Computed values

| crystal | symmetry | case | method | remark | result |
|---|---|---|---|---|---|
| Ho-Th compound Ho2Th | R-3m, rhombohedral | - | r2SCAN+rVV10 | 4f moments left out | net magnetization 0.00 μB per atom |
| NbTe4 (niobium tetratelluride) | P4/mcc, tetragonal | - | r2SCAN+rVV10 | - | elongation of the equilibrium morphology 1.56; Wulff shape flatness 1; proportion of the equilibrium particle surface occupied by the dominant facet type 36 %; weighted surface energy of the Wulff shape 0.33 J/m²; ΔE_f (5 nm particle) -0.288 eV per atom; Wulff crystal sphericity 0.93 |
| lead iron sulfide Pb15FeS48 | Cm, monoclinic | - | r2SCAN+rVV10 | the magnetic order is undecided | maximum on-site magnetic moment 3.36 μ_B; magnetization 0.03 T; FM stabilisation energy against the most favourable competing order -1 meV per magnetic atom |
| In5P3Te3 | Pc, monoclinic | - | DFT-HSE06 | - | theoretical band gap 0.61 eV |
| copper telluride Cu2Te3 | C2/m, monoclinic | (110) facet | optB86b-vdW | - | surface formation energy 0.47 J/m² |
| double perovskite Gd2MgIrO6 | - | - | DFT-r2SCAN | the crystal is unstable | O2 release energy 2.92 eV per molecule |
| yttrium silicide Y3Si2 | P4/mbm, tetragonal | - | DFT (LDA) | - | net magnetization 0.00 μB per atom |
| La3AgSiS7 | P63, hexagonal | - | r2SCAN+rVV10 | - | net magnetization 0.00 μB per atom |
| CuAlTeSe | Cc, monoclinic | - | DFT-HSE06 | - | theoretical smallest direct band-gap energy E_g,dir 2.18 eV; theoretical E_gap with SO coupling 2.07 eV |
| LuGa15As12P4 | R3m, rhombohedral | - | r2SCANh | - | net magnetization 0.00 μB per atom |
| cubic strontium manganite(211) surface | - | - | DFT-r2SCAN | on (211), N next to Mn and Sr, H to O | r2SCAN energy of NH3 fragments coadsorbed on neighboring sites -0.97 eV |
| manganese gold nitride Mn31AuN32 | I4/mmm, tetragonal | - | DFT-r2SCAN | - | volume 9.3 Å^3/atom |